First-principles data

Task: estimate the r2SCAN result for orthorhombic ordered ScNbSn0.5Ge0.5 (space group Imma) (remark: doubtful: the cell and its end members may not have kept one structure).
Answer: energy of mixing from ScNbGe and ScNbSn in the P4/nmm structure 24.16 meV/atom